First-principles data

compound & space group & system & method & remark & onset of strong absorption (10 per μm) [eV] & reflectance at 589 nm [%] & refractive index at 589 nm & extinction coefficient at 589 nm & refractive index at 193 nm & extinction coefficient at 193 nm & measured \\
\hline
orthorhombic SbF3 & Ama2 & - & r2SCAN+rVV10 & doubtful: it relaxed to a cell whose proportions differ from the given one's by over 8% & 5.375 & 7.888 & 1.781 & 0.000 & 1.468 & 1.173 & refractive index = 1.667 (at 589 nm, greatest principal value) \\
rhombohedral CuNbO3 & R-3 & - & CAM-B3LYP & - & 5.207 & 18.22 & 2.490 & 0.000 & 2.280 & 2.517 & - \\
scheelite-type CaWO4 & - & +6.75% shear, axes [110] and [001] & Hartree-Fock & - & 14.19 & 5.723 & 1.629 & 0.000 & 1.686 & 0.000 & unstrained CaWO4 (I41/a): refractive index = 1.92 (at 430 nm) \\
monoclinic Mg2Zn5S5Se2 & Cm & - & HSE06 hybrid DFT & - & 4.318 & 15.98 & 2.332 & 0.000 & 3.228 & 1.358 & - \\
stannite-type Cu2ZnSiS4 & - & - & DFT-LDA & - & 2.506 & 28.09 & 3.239 & 0.217 & 2.521 & 1.907 & - \\
tetragonal Sr5Ge3O8 & I4mm & - & DFT (PBEsol) & - & 2.001 & 28.71 & 3.146 & 0.679 & 2.119 & 1.027 & - \\
trigonal Mg2SiO4 & P-3m1 & ε_[1-100] = -2.25%, uniaxial & DFT (PBEsol) & - & 5.968 & 7.293 & 1.740 & 0.000 & 2.004 & 0.191 & unstrained Mg2SiO4 (olivine): refractive index = 1.651 (at 589 nm, mean index) \\
hexagonal NaAs4N3O6 & P6/mmm & - & DD-r2SCANH & - & 6.135 & 8.589 & 1.829 & 0.000 & 2.539 & 0.600 & - \\